Computed values

Formula & Symmetry & System & Theory & Remark & Result \\
\hline
pseudomorphic Ru/c-TaN(100) with a clean substrate surface & - & 2 monolayers & r2SCAN+rVV10 & includes a change of the substrate itself; a form with a torn or sheared substrate is lower; a soft, vacancy-free slab, unlike the real crystal; the slab's layers can slide, which moves energies by 0.2 eV & work function, φ 4.44 eV; shortest bond from the contact layer to a substrate N atom 2.08 angstrom; mean Bader charge per first-layer atom -0.24 e; magnitude of the Hirshfeld spin moment per top-layer atom 2.21 Bohr magnetons; εd − EF (top layer) -1.26 eV \\
amorphous InGaZnO4 & - & H atom (neighbours Ga at 1.60 Å (which has 3 O), Zn at 1.85 Å (4 O), Zn at 2.20 Å (2 O); nearest O at 2.67 and 2.68 Å) at an O vacancy holding one H (charge -1; as H on metal; the missing O was bonded to 1 Ga and 2 Zn; nearest metals Zn at 1.9 Å, Ga at 2.0 Å, Zn at 2.1 Å, Ga at 2.6 Å and Zn at 2.9 Å) & HSE06 on r2SCAN geometries & such values missed their lab check, which had only other elements; a learned potential made the glass; metals trap two of the electrons, and in HSE06 such forms are almost never as stable as charge +1; includes a lasting rearrangement of the glass & ²H NMR quadrupolar coupling parameter C_Q 0.075 MHz; quadrupolar asymmetry 0.31 \\
wurtzite ZnO & P63mc & Fe replacing Zn, charge +1, 5 unpaired electrons & DFT (r2SCAN) & - & on-site force constant of Fe along the softest direction 19.3 eV/Å²; Fe self-force constant in the principal direction of intermediate stiffness 20.0 eV/Å²; maximum principal value of the onsite force-constant tensor Φii of the iron atom 20.0 eV/Å² \\
molecular O2 trapped interstitially in an amorphous In/Ga/Zn oxide, In:Ga:Zn = 3:2:1 & - & at a site beside a void where it rests at charge 0 as a triplet O2 molecule, with O bonded to no metal, and O bonded to no metal, Fermi level at the conduction band minimum, against O2 gas & DD-PBE0 & a learned potential made the glass; not checked against measurements, and a related check on crystals missed; without dispersion; one site in one model; includes a lasting rearrangement of the glass & energy of formation for charge state -2 -0.36 eV \\